{"formula": "gas-phase OA reaction Rh(C₂H₄)₂(acac) + CH₃CH₂I → Rh(C₂H₄)₂(C₂H₅)(acac)I", "case": "acac: acetylacetonate", "xc": "ωB97X-D3(BJ)", "Hirshfeld charge on the Rh in the first reactant [e]": 0.36, "C-I distance (reacting bond in the second reactant) [Å]": 2.13, "C-I Mayer bond order (reacting bond in the second reactant)": 1.03, "Hirshfeld charge on the C at the reaction site in the second reactant [e]": -0.08}
{"formula": "gas-phase oxidative addition Rh(EtCp)(CO) + CH3CH2I → Rh(C2H5)(EtCp)I(CO)", "xc": "ωB97X-D3(BJ)", "Hirshfeld charge on the Rh in the first reactant [e]": 0.21, "C-I distance (reacting bond in the second reactant) [Å]": 2.13, "C-I Mayer bond order (reacting bond in the second reactant)": 1.03, "Hirshfeld charge on the C at the reaction site in the second reactant [e]": -0.08}